{"formula": "Rh", "sg": "#225", "case": "P bound to a monovacancy, phosphorus uptake from gaseous P2 at a site bordered by 12 Rh, counting the cost of creating the vacancy", "xc": "r²SCAN+rVV10 on rescaled r²SCAN geometries", "remark": "not checked against measurements; it has a very soft mode at the vacancy, so its vibrations are rough", "impurity solution energy after r2SCAN zero-point correction [eV]": -1.49}
{"formula": "amorphous Y2O3 network", "case": "one H2O molecule, most stable site in a single supercell, center 2.11 Å from the nearest unperturbed host atom, shortest guest–host distance d(H–O) = 1.58 Å", "xc": "PBE0-D3(BJ) on r²SCAN+rVV10 geometries", "remark": "not checked against measurements; a learned potential made the glass; bonds of the glass change; for the intact gas, which may also react with the glass", "ΔE_sol (free gas → dissolved state, negative if exothermic) [eV]": -0.61}
{"formula": "amorphous Al2O3 network", "case": "one H2O molecule, most stable site in a single supercell, center 2.35 Å from the nearest unperturbed host atom, shortest guest–host distance d(H–O) = 1.59 Å", "xc": "rev-vdW-DF2 on r²SCAN+rVV10 geometries", "remark": "not checked against measurements; a learned potential made the glass; bonds of the glass change; for the intact gas, which may also react with the glass", "ΔE_sol (free gas → dissolved state, negative if exothermic) [eV]": -0.52}
{"formula": "NiAl", "sg": "#221", "case": "Pt substituting for Al (PtAl), rich limits from the elemental reference phases or the onset of spontaneous vacancy formation, neglecting secondary compound phases", "xc": "optB86b-vdW on r²SCAN geometries", "remark": "not checked against measurements", "E_sol(Pt), Ni-rich, μ_Pt = E_bulk(Pt) [eV]": -0.64, "E_sol(Pt), Al-rich, μ_Pt = E_bulk(Pt) [eV]": 0.42}